Calculated properties

| formula | symmetry | system | method | static relative permittivity | experiment |
|---|---|---|---|---|---|
| zinc metatitanate (ZnTiO3) | No. 36 | - | DFT-PBEsol | 118.5 | ZnTiO3 (R-3): static permittivity 21 (ceramic, at microwave frequency) |
| germanium dioxide (GeO2) | No. 46 | +2% uniaxial strain along [100], other dimensions held | DFT (r2SCAN) | 4.1 | unstrained GeO2 (phase not stated): static permittivity 7.44 (in the basal plane, 298 K, infrared) |
| KAuH2 | Immm | - | DFT (r2SCAN) | 11.2 | - |
| YGaAl2N4 | Pmm2 | - | DFT-PBEsol | 11.1 | - |
| Na2InScSeS3 | No. 6 | - | DFT (r2SCAN) | 15.3 | - |
| CsICl6 | R-3m | - | DFT (LDA) | 9.2 | - |
| Zr2Pt2GeSn | R3m | - | DFT (r2SCAN) | 19.8 | - |
| Na2LiAg2AuC6 | No. 5 | - | DFT (r2SCAN) | 5.5 | - |
| KYS2 | R-3m | -1% biaxial strain in the (11-20) plane | r²SCAN+D3(BJ)-ATM | 10.5 | - |
| Ba2Zn3CdO6 | No. 5 | - | DFT (r2SCAN) | 28.0 | - |
| BaRaCaWO6 | F-43m | - | r²SCAN+D3(BJ) | 26.7 | - |
| Ba2MgS2Br2 | No. 139 | - | DFT-PBEsol | 14.4 | - |